Compound, Space group, Case, Functional, Remark, Isotropic ²⁹Si hyperfine coupling a [MHz], Axial ²⁹Si hyperfine coupling b (A∥ = a + 2b) [MHz]
4H-silicon carbide, P6_3mc, "Ru interstitial, 4H polytype, charge +1, spin 1/2, about Cs symmetry, nucleus: Si with 4 C at 1.86 to 1.93 Å and 1 Ru at 2.63 Å, 2.63 Å from the atom with the most spin", DD-PBE0 on HSE06 geometries, the isotropic part lacks core polarization, -40.2, -1.47
diamond cubic Si, Fd-3m, "Au on Si's site next to Ga on Si's site, charge 0, spin 1, about C3v symmetry, nucleus: Si with 4 Si at 2.35 to 2.36 Å, 5.94 Å from the atom with the most spin, mean of 6 alike", DD-PBE0 on HSE06 geometries, the ground state is unsure; the isotropic part lacks core polarization, -8.89, -2.19